DFT results

Compound & Space group & Functional & Formation enthalpy [eV atom⁻¹] \\
\hline
hexagonal CaLaPt8B2 & P6/mmm & r2SCAN & -0.85 \\
Cr6C3N & R3 & r2SCAN & -0.07 \\